Calculations on selenium (space group Pm-3m) with r²SCAN yield a density of states within about 0.2 eV of the Fermi energy of 0.478 states/eV per atom and a mean magnitude of the group velocity on the Fermi surface of 16.35 10⁵ m/s.